Calculated properties

DFT (r2SCAN) gives rhombohedral LiGdTe$_2$ [R$\bar{3}$m, No. 166] a density of 5.90 g/cm³, an energy above competing phases of -25 meV/atom and a cohesive energy of 4.04 eV/atom.